DFT results

| crystal | space group | theory | volume [Å³ per atom] |
|---|---|---|---|
| Se5 Sr4 Y1 | I4/m | r2SCAN+rVV10 | 28.6 |
| Tl7SbH12 | Pm | r2SCAN meta-GGA | 22.7 |
| As1 Bi1 K1 Rb1 Zn2 | P3m1 | r2SCAN+rVV10 | 30.4 |
| Br2 H1 Pr1 | R3m | r2SCAN+rVV10 | 24.6 |
| Ga1 Pd1 Sc4 Zn2 | R-3m | r2SCAN meta-GGA | 18.3 |
| C16H21BrO | P21 | r2SCAN+rVV10 | 9.0 |
| Ga2 Hf3 Ta1 | Fmm2 | r2SCAN meta-GGA | 18.7 |
| Cl8 Li1 Na2 Np1 | P2/m | r2SCAN+rVV10 | 26.0 |
| C1 Fe6 Zn2 | P4/mmm | r2SCAN meta-GGA | 11.5 |
| Cs1 Np1 Se3 Zn1 | Cmcm | r2SCAN+rVV10 | 31.0 |
| Cs3 Si1 Te3 | C2/m | r2SCAN+rVV10 | 44.8 |
| Co3 Mn3 O16 Sb2 | P1 | r2SCAN+U | 10.5 |
| KLuO2 | R-3m | r2SCAN meta-GGA | 15.2 |
| Li2NiCoF6 | R3 | r2SCAN+U | 10.2 |
| Ga1 Ir3 | I4/mmm | r2SCAN meta-GGA | 14.2 |
| Au3 La1 Zn1 | Pnma | r2SCAN meta-GGA | 20.9 |